Crystal, Space group, System, Method, Remark, Result
Al2TaNbO8, Cm, "neutral Al vacancy (site 1 of 2), 36-atom cell", GGA-PBEsol, doubtful, net μ_spin per cell 3 μ_B
InAlN2, P3m1, "(11-20) surface, 4.9 Å film", LDA, -, ionization potential 5.39 eV
Sn3GeC4, -, 2D form, SevenNet-0 (machine-learned potential), -, average in-plane Young's modulus of the sheet 76.48 N/m
Cu2NiSn, Cmcm, "(001) surface plane, 4.3 Å film", GGA-PBE, -, density of states within about 0.2 eV of the Fermi energy 0.614 states/eV per atom
MnFeCo2, P4mm, "(110) surface plane, 6.9 Å film", r²SCAN, -, density of states within about 0.2 eV of the Fermi energy 0.662 states/eV per atom; electron spin polarization in an energy window around EF -48.42 %; maximum spin magnetic moment on a single atom 3.840 μ_B
Mo4FeCoB4, P4/m, -, GGA-PBE, -, unit-cell parameter a 5.723 Å; c-axis length 3.183 Å
ZrPI, -, 2D form, r²SCAN+rVV10, doubtful, ionization potential 6.84 eV
Li3ZnSn, R3m, "(11-20) surface plane, 4.6 Å film", GGA-PBE, -, density of states within about 0.2 eV of the Fermi energy 0.260 states/eV per atom
LaY3O6, P3m1, "Zr substituting for Y (Zr(Y)) (site 1 of 3), 1 in 12", r²SCAN, -, unit-cell parameter a 3.719 Å; c-axis length 11.80 Å; average bond length at the dopant site (4 nearest neighbors) 2.123 Å; change in average atomic volume -0.868 %
WSe2, -, "neutral Se-on-W antisite (Se(W)) in a sheet, 36-atom cell", GGA-PBEsol, -, thickness d from the bottommost to the topmost atom 3.451 Å; mean outward relaxation of the nearest neighbours around the defect 0.113 Å; max. displacement of host atoms 0.197 Å
CdMg3O4, Pm, "neutral O monovacancy (V(O)) (site 3 of 4), 32-atom cell", GGA-PBEsol, -, mean outward relaxation of the nearest neighbours around the defect -0.023 Å; max. displacement of host atoms 0.489 Å
Ni2Cu, I4/mmm, "(100) surface, 4.9 Å film", GGA-PBEsol, -, average nearest-neighbor distance ⟨dNN⟩ 2.375 Å; slab thickness between the outermost nuclei 3.595 Å; closest atom–atom distance 2.340 Å